Simulation summary

formula & case & theory & result \\
\hline
BuPO3H2 adsorbed on Si(100)-(2×1), with one H on each dimer atom & coverage 0.42 per nm², intact & r2SCAN+rVV10 & shortest intermolecular-type (nonbonded) H···H distance, adsorbed species to surface 1.70 Å; largest change in phosphorus-oxygen bond length on adsorption -0.014 Å \\
EtOH adsorbed on 4H-SiC(0001), with one H on each top Si atom & coverage 1.02 per nm², intact & r2SCAN+rVV10 & shortest intermolecular-type (nonbonded) H···H distance, adsorbed species to surface 2.05 Å \\